Calculated properties

| Crystal | Space group | System | Method | Remark | Effective mass of electrons [m0] |
|---|---|---|---|---|---|
| Cd3SbI3 | Pm, #6 | - | r2SCAN meta-GGA | - | 0.17 |
| Na3Ba3Sb2Bi | P-62m, #189 | - | GGA-PBEsol | doubtful: differences from other cells or methods may come from unequal k-meshes, smearings or other settings | 0.18 |
| Gd2S3-type Y2O3 | Pnma, #62 | - | GGA-PBEsol | - | 0.64 |
| C12H28NiP2Se4 | P2_1/c, #14 | - | r2SCAN meta-GGA | doubtful | 2.49 |
| Al2Ag2STe3 | P1, #1 | ordered P1 structure with 42% unlike-atom pairs | TASK | - | 0.23 |
| GaAgS2 | P3m1, #156 | - | r2SCAN meta-GGA | doubtful: the cells may differ in a second way, such as a distortion that only some of them made, so their differences needn't come from the stated change | 0.33 |
| ZnCd5S2Te4 | Cm, #8 | +1.5% biaxial strain parallel to (001) | r2SCAN meta-GGA | - | 0.11 |
| PbCaSeO6 | P312, #149 | - | r2SCAN meta-GGA | - | 0.41 |